Simulation summary

[rev-vdW-DF2] H/Si(110) (H-capped everywhere but the reacting site), band of the bend of SiH bonded to three Si (4 modes per cell) at the reacting site before the step BH3(g) → BH2* + H* (at two bonded surface atoms (bare Si and bare Si)), cell area 1.3 nm² (remark: not checked against measurements): infrared intensity per cell for polarization perpendicular to the surface = 2.5 km/mol